Calculated properties

Crystal	Case	Method	Interatomic distance r(V–O) to the 4th closest O atom [Å]	Bond-stretching force constant k between V and its 4th closest O atom [eV/Å²]	Interatomic distance r(V–O) to the 5th closest O atom [Å]	Bond-stretching force constant k between V and its 5th closest O atom [eV/Å²]	Interatomic distance r(V–O) to the 6th closest O atom [Å]	Bond-stretching force constant k between V and its 6th closest O atom [eV/Å²]
baddeleyite-type hafnium dioxide	substitutional vanadium on the Hf site, q = +1	r2SCAN meta-GGA	1.99	0.9	2.04	0.5	2.30	-3.1